DFT results

vdW-DF-C09 predicts that the (001) facet of lanthanum yttrium oxide LaYO3 (C2/m) (17.2 Å film) has an ionization potential of 4.95 eV.
vdW-DF-cx predicts that the (11-20) facet of barium strontium oxide BaSrO2 (R-3m) (5.7 Å film) has an ionization potential of 1.81 eV.